Computed values

DFT (r2SCAN) run on LiAg₂NbSeS₃ (space group Cm, No. 8) finished: ΔE_f = -0.8 eV per atom
MS-B86bl run on PrRuSi (space group P4/nmm, No. 129) (remark: doubtful: it includes the strain energy of another functional's geometry) finished: ΔE_f = -0.7 eV per atom
r2SCAN+SOC run on TaZrMo2P4 (space group Amm2) finished: ΔE_f = -0.9 eV per atom
r2SCAN+rVV10 run on MgNb2Ru3 (space group P4/mmm) finished: ΔE_f = -0.3 eV per atom
PET-OMat-S (machine-learned potential) run on Mn₃Fe₅ (space group R32, No. 155) finished: ΔE_f = 0.1 eV per atom
hybrid DFT (HSE06) run on Sn2SSeTe2 (space group P3m1) (remark: doubtful: it includes the strain energy of another functional's geometry) finished: ΔE_f = -0.1 eV per atom
DFT (r2SCAN) run on CuRh3 (space group I4/mmm) finished: ΔE_f = 0.0 eV per atom
DFT (LDA) run on dizirconium silicide (space group I4/mcm, No. 140) finished: ΔE_f = -0.8 eV per atom [experiment: formation enthalpy = -210 kJ/mol (298 K)]